First-principles data

Task: estimate the DFT (r2SCAN) result for a Ti-on-Y substitution (Ti_Y) in Y₂ScAlN₄ (C2/m) (1 in every 8 substituted).
Answer: lattice constant a 10.68 Å, b 3.236 Å, unit cell dimension c 5.648 Å, avg. dopant–NN distance (6 neighbors) 2.174 Å and volume change per atom -1.981 %

Task: estimate the DFT (PBEsol) result for LaYAgCu (F4̄3m).
Answer: theoretical E_g 0.0 eV

Task: estimate the HISS result for SrMgZn2F8 (Cmmm) (remark: doubtful).
Answer: hole effective mass (harmonic mean over directions) 6.730 m0

Task: estimate the DFT (LDA) result for Ag₂Cu (P3m1).
Answer: DOS near E_F (about ±0.4 eV) 0.276 states/eV per atom

Q: What does optB88-vdW give for Se substituting for I (next to 2 Ga, 3 K and 1 Na) in K2NaGaI4 (P2/m) (6.25% Se)?
A: The total magnetization of the cell is 1 μ_B.

Q: What does hybrid DFT (HSE06) give for I substituting for Te in Sc5Si2Te (Fmmm) (1 in 4)?
A: The energy of substitution is 1.7 eV.

Task: estimate the r2SCAN+D4 result for a neutral Cs interstitial in Cs2As3 (Fmmm) (30-atom cell, Cs-rich) (remark: doubtful: it includes the strain energy of another functional's geometry).
Answer: formation enthalpy 0.4 eV

Task: estimate the hybrid DFT (HSE06) result for a Cd-on-Mg substitution (Cd_Mg) in MgPtAgGa (F4̄3m) (1 in every 8 substituted).
Answer: energy of substitution 1.0 eV